Calculated properties

| Formula | Symmetry | Case | Theory | Result |
|---|---|---|---|---|
| Al2MnNi | P4/mmm | - | r2SCAN | density of states within about 0.4 eV of the Fermi level 0.447 states/eV per atom; spin polarisation near the Fermi level 2.39 %; largest spin moment on one atom 2.727 μB |
| tantalum(IV) sulfide (TaS2) | - | 2D form | LDA | density of states within about 0.2 eV of the Fermi level 0.706 states/eV per atom |
| BaAgBi | P63/mmc | - | PBE | bulk modulus 33 GPa |
| ordered Al0.5Ga0.5P | P-4m2 | 1 + 1 superlattice | PBE | bulk modulus 80 GPa |
| PtNiSiGe | Pm | 1 + 1 superlattice | PET-OMat-S (machine-learned potential) | shear modulus (Hill average) 50.78 GPa; Young's modulus (Hill average) 136.5 GPa; highest zone-centre vibration of the computed cell 401.5 cm⁻¹ |
| Nb3AsP2 | Imm2 | - | SevenNet-0 (machine-learned potential) | formation energy -0.84 eV per atom |
| ZrNbCN | P4/nmm | 2 + 2 superlattice | LDA | density of states within about 0.4 eV of the Fermi level 0.359 states/eV per atom |
| TiGaAl2Sb4 | P-4m2 | - | PBE | formation energy -0.03 eV per atom |